Calculated properties

formula & space group & theory & remark & mixing enthalpy with respect to I-42d CuAlS2 and I-42d AgAlS2 [meV atom⁻¹] \\
\hline
tetragonal CuAgAl2S4 & I-4 & LDA & doubtful: it includes the strain energy of another functional's geometry & 9.458 \\